First-principles data

## InGaZnO<sub>4</sub> with an amorphous structure, O atom (bonded to 3 In and 1 Ga at 1.83 to 2.27 Å), defect-free, quenched sample 5
r2SCAN with semicore states results
remark: such values missed their lab check; a learned potential made the glass
quadrupole coupling C_Q of ¹⁷O: -2.23 MHz